Calculated properties

Task: estimate the r2SCAN+rVV10 result for C9H12CuN2O7 (space group P-1).
Answer: μ_Cu 0.69 μB